The (100) surface of CoNiAl2 (P21) (9.1 Å film) was studied in MACE-MPA-0 (machine-learned potential), where its surface formation energy equals 1.92 J/m2.
The (0 1 0) surface of orthorhombic Zn2NCl (Pna2_1) (7.3 Å thick layer) was studied in MACE-MPA-0+D3(BJ) (machine-learned potential), where its surface formation energy equals 0.90 J/m2.
Within CHGNet 0.3.0 (machine-learned potential), the (10-10) surface of C14 Laves phase Au2K (P6_3/mmc) (5.0 Å thick layer) is found to have a surface formation energy of 0.14 J/m2.
Within DFT-LDA, the (0 1 0) surface of monoclinic ordered GeS0.5Se0.5 (Cm) (7.7 Å thick layer) (remark: doubtful: it includes the strain energy of another functional's geometry) is found to have a surface formation energy of 0.43 J/m2.